Computed values

When WC (Fm-3m) is measured, a = 4.266 Å (γ, cubic B1). When WC (hexagonal, P-6m2) is measured, the density is 15.72 g/cm³. cubic WC (Fm3̄m) was studied in PBEsol, where its a-axis lattice constant equals 4.345 angstrom, its density equals 15.86 g/cm³, its average nearest-neighbor distance equals 2.173 angstrom, its min. W–1NN distance equals 2.173 angstrom and its longest W–neighbour distance in the first coordination sphere equals 2.173 angstrom. orthorhombic FePtNi₂ (Pmmm) was studied in LDA, where its longest Pt–neighbour distance in the first coordination sphere equals 2.587 angstrom.